Computed values

PdPtAs [P-62m] by DFT-r2SCAN → ρ_calc 13.00 g/cc, atomization energy per atom 4.48 eV per atom, total density of states (TDOS) at EF 0.557 per eV per atom
Cr1 Mn2 O4 [#74] by r2SCAN+U → ρ_calc 4.89 g/cc, energy relative to competing phases 19 meV per atom
Pr1 Rb1 Se2 [#166] by r2SCAN+rVV10 → ρ_calc 4.87 g/cc, energy relative to competing phases -151 meV per atom
Ni2 O5 P1 [#141] by DFT-PBE → ρ_calc 4.47 g/cc, energy relative to competing phases -16 meV per atom, atomization energy per atom 4.95 eV per atom, total density of states (TDOS) at EF 0.12 per eV per atom